DFT results

orthorhombic Al₂PAs (space group Pmm2, No. 25) | GGA-PBEsol | energy relative to the P4̄m2 ordering with 22% unlike pairs 0.414 meV/atom
tetragonal AlGaP₂ (space group P4̄m2, No. 115), P-4m2 order with 67% unlike pairs | rSCAN (remark: doubtful: it includes the strain energy of another functional's geometry) | energy relative to the P4̄m2 ordering with 22% unlike pairs 2.129 meV/atom